Sc2HfZrCo4In2 (Amm2) | PBEsol | computed band gap: 0.00 eV
ReWMoO9 (P2/m) | PBE | computed band gap: 0.00 eV
Sn3GeSe8 (P-3m1), sheet, 2 layers | PBE+D3(BJ) | computed band gap: 0.28 eV
In5P2As2Sb (100) (I-4m2), 8.6 Å slab | PBE | computed band gap: 0.91 eV